- Ca4Mg4SnGe3 (I4mm): r2SCAN+SOC ΔE_mix vs. P4/nmm CaMgSn and P4/nmm CaMgGe 11.53 meV/atom